At the rev-vdW-DF2//r²SCAN+rVV10 level, the reaction Zr(C2H5)3* + F* + Zn(C2H5)2(g) → Zr(C2H5)4* + ZnF(C2H5)(g) at a top Zr atom (originally bonded to 6 F; already out on the surface, 6.4 Å from its lattice site) on fluorinated (-111) surface of monoclinic ZrO2 with 18.0 F atoms per nm² (1.33 nm² supercell with the surface rebuilt) (remark: not checked against measurements; includes a rearrangement of the surface; the surface has many rebuilt forms, and lower ones may exist; the surface is metastable, as it has a lower form) shows a reaction energy of the ligand's uptake of 1.69 eV.
At the HSE06 level, an Os_Sn center in rutile tin(IV) oxide (charge +3, spin 1/2, about D2h symmetry, nucleus: O with 1 Os at 1.85 Å and 2 Sn at 2.26 to 2.27 Å, 1.85 Å from the atom with the most spin, mean of 2 alike) shows an isotropic ¹⁷O hyperfine coupling a of 1.41 MHz, an axial ¹⁷O hyperfine coupling b (A∥ = a + 2b) of 2.44 MHz, a quadrupole coupling eQVzz/h of ¹⁷O of -2.52 MHz, a field-gradient asymmetry η of 0.67, a net spin on the atom (in its Voronoi cell) of -0.019 electrons and a net p spin on the atom (in its PAW sphere) of -0.021 electrons.
At the RPBE//rev-vdW-DF2 level, the reaction Ni(iPr-amd)* → Ni* + iPr-amd* on Al-terminated NiAl(100) (iPr-amd: N,N'-diisopropylacetamidinate) (remark: this method puts whole depositions too far uphill) shows a reaction energy (each species adsorbed separately) of -0.85 eV.
According to RPBE on r²SCAN geometries, dissolved Sb in ruthenium monoaluminide (RuAl) (Pm-3m, no. 221) (rich limits from the elemental reference phases or the onset of spontaneous vacancy formation, neglecting secondary compound phases) (remark: the same calculation in r2SCAN missed its lab check; this route is in doubt) has an equilibrium activation energy of diffusion by Al vacancies, from its most stable site (Ru-rich) of 5.05 eV and an equilibrium activation energy of diffusion by Al vacancies, from its most stable site (Al-rich) of 7.04 eV.
At the rev-vdW-DF2 level, the band of the antisymmetric C-H stretch of CH3 bonded to Sn (6 modes per cell) at the reacting site before the step O-SnMe3* + H2O → O-SnMe2(OH)* + CH4 (earlier: SnMe4 binds at O-H and loses Me as CH4) on amorphous InGaZnO4 slab bearing 6.9 OH per square nanometer of surface (cell covering 1.2 square nanometres) (remark: such values missed their lab check in r2SCAN+rVV10; one small patch, and a learned potential made the glass) shows a harmonic wavenumber (intensity-weighted mean) of 3048 cm-1.
At the r²SCAN on HSE06 geometries level, the (In_Hf–Y_Hf) defect complex in monoclinic hafnium(IV) oxide (P21/c, no. 14) (charge -1, spin 1/2, about C1 symmetry, nucleus: O with 3 Hf at 2.06 to 2.13 Å, 2.54 Å from the atom with the most spin) (remark: this charge is never the stable one; in a test radical the isotropic part was over 25% off the all-electron value) shows an isotropic ¹⁷O hyperfine coupling a of -17.6 MHz and an axial ¹⁷O hyperfine coupling b (A∥ = a + 2b) of -14.9 MHz.
According to r²SCAN+rVV10, the reaction O-AlMe2* + H2O2 → O-AlMe(OOH)* + CH4 (co-reactant's ligand exchange; following O-H* + AlMe3 → O-AlMe2* + CH4; the grafted Al is bonded to one O and one OH of the surface) on hydroxylated α-cristobalite SiO2(101) (single silanols, 4.9 OH/nm²) (calculated in a cell of 1.63 square nanometers) has a highest occupied level of the slab (before the step, relative to vacuum) of -6.67 eV, a lowest unoccupied level of the slab (before the step, relative to vacuum) of -1.56 eV and a change in the cell's outward dipole (at the transition state, from the surface before the step) of 0.13 e Å.
According to ωB97X-D3(BJ), the reactant adduct of the vapor-phase abstraction step GaF3 + SiCl3 → GaF2 + SiCl3F (spin doublet) has a Ga-F distance (bond that the reaction breaks) of 1.78 Å, a Ga-F Mayer bond order (bond that the reaction breaks) of 0.83, a Si-F distance (bond that the reaction forms) of 2.53 Å and a Si-F Mayer bond order (bond that the reaction forms) of 0.14.
According to r²SCAN with HSE06 band edges, an Ag_i center in magnesium aluminium oxide spinel (Fd-3m, no. 227) (under the most favourable growth conditions for the dopant, Δμ_Ag = 0 eV relative to the elemental phase) (remark: a lower state may be missing; the defect may not keep this charge in a larger cell; an unsure finite-size correction; not checked against measurements) has a formation energy with Fermi level at valence band top (charge +5) of 0.58 eV.
At the r²SCAN+rVV10 level, InMe3 adsorbed on bare monoclinic ZrO2(001) (not dissociated, surface concentration 0.93E14 cm-2) (remark: the surface is metastable, as it has a lower form) shows a net Bader charge on the adsorbate of 0.05 e and a vacuum level shift on adsorption of -0.44 eV.
At the r2SCAN level, an O atom (bonded to 4 Zn; 3.87 Å from the defect) at interstitial H (charge -1; as a hydroxyl; nearest metals Zn at 2.4 Å, Zn at 2.5 Å, Zn at 2.5 Å, Zn at 2.8 Å and Zn at 3.1 Å) in non-crystalline Ga-Zn oxide of metal composition Ga:Zn = 1:5 (remark: such values missed their lab check; a learned potential made the glass; it may ionize in a larger cell; metals trap two of the electrons, and in HSE06 such forms are almost never as stable as charge +1) shows a quadrupole coupling C_Q of ¹⁷O of -1.69 MHz and a field-gradient asymmetry η of 0.51.
At the HSE06 level, the (Zn_In–Vac_In) defect complex in bixbyite diindium trioxide (In sites with 6 O ligands, mean bond length 2.18 Å, and 6 O ligands, mean bond length 2.19 Å, net spin moment 4 μB when the charge is +2 and 3 μB when it is +1) (remark: the same atoms are lower as another defect; the spin is unsure; from an extrapolated curve; such values missed their lab check) shows a relaxation energy (charge +2, from the geometry of charge +1) of 0.88 eV and a Huang Rhys factor (charge +2, from the geometry of charge +1) of 28.
At the r2SCAN level, the recoil ejection of NH3 from the surface of initially bare β-Si3N4(10-10), then modified (added HF: 6.8 per nm²) (kick along the outward normal to the group NH3 as a whole, which has no covalent bonds to the surface and whose N lies 0.69 Å below the highest atom, 1.32 nm² cell at 0 K) shows a mean N-H bond length within the group (before the kick) of 1.02 Å, a N-H distance at its nearest contact with the surface (before the kick) of 2.09 Å, a total Bader charge of the group (before the kick) of 0.05 e and a Bader charge of the kicked N (before the kick) of -1.29 e.
According to r²SCAN+rVV10, the etch step SF4(g) → 2 F (each on 1 Al) + SF2 (on 1 N), with the surface's Al-N formed, and Al-N parted (SF4 breaking its S-F bond) on bare AlN(10-10) (0.93 nm² cell) (remark: crowded by its periodic images) has a zero-point correction to the reaction energy (from the separated reactants to the product) of 0.01 eV.
According to HSE06 on r²SCAN geometries, an O atom (bonded to 3 Ga; 3.79 Å from the defect) at interstitial H (charge -1; as a hydroxyl; nearest metals Ga at 2.3 Å, Zn at 2.4 Å, Ga at 2.6 Å, Ga at 3.1 Å and Zn at 3.2 Å) in amorphous Ga-Zn oxide (Ga:Zn = 5:1) (remark: such values missed their lab check; a learned potential made the glass; metals trap two of the electrons) has a quadrupole coupling C_Q of ¹⁷O of 6.69 MHz.
At the PBEsol on HSE06 geometries level, a Mg_Al center in θ-aluminum(III) oxide (C2/m, no. 12) (charge 0, spin 1/2, on the Al site with 6 O at a mean 1.93 Å, about C1 symmetry, nucleus: O with 2 Al at 1.72 to 1.73 Å and 1 Mg at 1.96 Å, 2.85 Å from the atom with the most spin) (remark: HSE06, which gave the structure, may spread the hole too far) shows an isotropic ¹⁷O hyperfine coupling a of -4.42 MHz, an axial ¹⁷O hyperfine coupling b (A∥ = a + 2b) of -10.2 MHz, a quadrupole coupling eQVzz/h of ¹⁷O of 2.09 MHz and a net spin on the atom (in its Voronoi cell) of 0.065 electrons.
According to optB88-vdW//rev-vdW-DF2, the reaction Hf(N(CH3)2)3(Cp)* → Hf(CH3NCH2)(N(CH3)2)2(Cp)* + H* on Hf/N-terminated HfN(100) (remark: this method puts whole depositions too far uphill) has a reaction energy (each species adsorbed separately) of -0.94 eV.
According to binary-encounter-Bethe (BEB) theory on Hartree-Fock orbitals with an ωB97M-V threshold, gaseous BMe2Et (name: ethyldimethylborane) (remark: this method missed its lab check) has a peak total electron-impact ionization cross section of 13.4 Å².
According to HSE06 on r²SCAN geometries, an extra Ru atom in amorphous GeSe (mean over cells' lowest sites) (remark: not checked against measurements; a learned potential made the glass; charge or spin leaves the guest in some cells; an electronic state is unsure) has a transition level above valence band (+4/+3) of 0.01 eV, a transition level above valence band (+3/+2) of 0.11 eV and a transition level above valence band (0/-1) of 0.95 eV.
According to r2SCAN, Al on Zn's site next to a vacancy of Zn in wurtzite ZnO (P63mc) (charge -1, C1 symmetry, atom: the defect's Al, with 4 O as neighbours) (remark: the defect has a further local mode, which wasn't calculated) has an on-site force constant (stiffest axis, with all other atoms held) of 31.2 eV/Å², an on-site force constant (middle axis, with all other atoms held) of 23.8 eV/Å² and an on-site force constant (softest axis, with all other atoms held) of 22.4 eV/Å².
At the HSE06 level, N on O's site near the interface of SiO2 on the polar faces of GaN (2.0 Å into the amorphous SiO2 from interface 2, the N face, (000-1), of GaN against SiO2, at a site bonded to 1 Ga + 1 Si) (remark: one site in one model; this method missed its lab check) shows a transition level above valence band of GaN (+2/+1) of 0.72 eV, a transition level below conduction band of GaN (+2/+1) of 2.49 eV, a transition level above valence band of amorphous SiO2 (+2/+1) of 1.77 eV, a transition level below conduction band of amorphous SiO2 (+2/+1) of 5.70 eV, a transition level above valence band of GaN (+1/0) of 1.51 eV and a transition level below conduction band of GaN (+1/0) of 1.70 eV.
According to PBEsol, O solute diffusion along the fcc-Au Σ7 (321)/[-111] symmetric tilt GB (remark: the same calculation in r2SCAN missed its lab check) has a migration barrier of the interstitial O (along [-111]) of 0.22 eV and a migration barrier of the interstitial O (along [1-45]) of 0.53 eV.
According to r²SCAN on PBEsol geometries, randomly placed As atoms on Ir sites in iridium (Ir) (Fm-3m, no. 225) (2.9 defects per 100 lattice sites) has a rough share of the projected density of states at the Fermi level (on Ir) of 99 % and a rough share of the projected density of states at the Fermi level (on As) of 1 %.
According to ωB97X-D3(BJ), gaseous Ti(SiH3)(NMe2)3⁻ (doublet, anion of: tris(dimethylamido)(silyl)titanium) has a zero-point energy of 7.235 eV.